crystal & system & theory & remark & stable charge across the gap of amorphous InGaZnO4 [e] \\
\hline
V_O near the a-SiO$_{2}$/a-InGaZnO$_{4}$ interface, model 2 & z = 1.3 Å into amorphous InGaZnO$_{4}$, with z = 0 at interface 2 & r2SCAN & one site in one model; shallow levels aren't counted; a lower structure may be missing & 2 \\
O vacancy with added H near the amorphous Al$_{2}$O$_{3}$/amorphous InGaZnO$_{4}$ interface & z = 2.5 Å into amorphous InGaZnO$_{4}$, with z = 0 at interface 2 & r2SCAN & one site in one model; shallow levels aren't counted; the passivant doesn't stay bonded at the defect; includes a wider rearrangement of the stack; its depth differs with its charge & 3 \\